- ZrTiO4 in I-4m2, Sc substituting for Ti, under -1% of biaxial strain in the (001) plane, 1 in 5: r²SCAN (remark: doubtful: it includes the strain energy of another functional's geometry) substitution energy E_sub 1.57 eV
- ZrSSe in Imma, no. 74, substitutional P impurity at the Se site, 1 out of 8: AM05 (remark: doubtful: it includes the strain energy of another functional's geometry) substitution energy E_sub 2.09 eV
- AlBAs2 in R3m, no. 160, substitutional C impurity at the As site (next to 1 B), 1 out of 14: optB86b-vdW (remark: doubtful: it includes the strain energy of another functional's geometry) substitution energy E_sub -0.14 eV
- InGa2N3 in P3m1, no. 156, substitutional Zn impurity at the Ga site (site 3 of 4), 1 out of 12: PET-OMat-S (machine-learned potential) substitution energy E_sub 1.77 eV
- Sn3GeSi2N8 in Pm, no. 6, substitutional Ce impurity at the Sn site (site 1 of 3), 1 out of 6: MACE-MPA-0 (machine-learned potential) substitution energy E_sub -2.71 eV
- C15 YIr2, substitutional Ag impurity at the Ir site, 1 out of 16: r²SCAN substitution energy E_sub 1.25 eV
- TiTaAl6 in P4/mmm, no. 123, substitutional Ga impurity at the Al site (next to 8 Al and 4 Ta), 1 out of 24: SevenNet-0 (machine-learned potential) substitution energy E_sub 0.18 eV
- TaRe in Cmmm, no. 65, substitutional Sc impurity at the Ta site, 1 out of 16: LDA substitution energy E_sub 0.21 eV
- ordered Hf0.75Zr0.25N in P4/mmm, no. 123, substitutional O impurity at the N site (next to 2 Hf and 4 Zr), 1 out of 16: SevenNet-0 (machine-learned potential) substitution energy E_sub -0.94 eV
- R8 germanium in R-3, no. 148, B substitutional (site 2 of 2), 1 out of 32: PET-OMAD-S (machine-learned potential) substitution energy E_sub 1.10 eV
- monoclinic hafnium oxide, substitutional La impurity at the Hf site, 1 out of 8: PET-OMat-S (machine-learned potential) substitution energy E_sub 3.48 eV
- ordered In0.25Al0.75N in P3m1, no. 156, substitutional Zn impurity at the Al site (site 1 of 3), 1 out of 12: MACE-MPA-0 (machine-learned potential) substitution energy E_sub 3.51 eV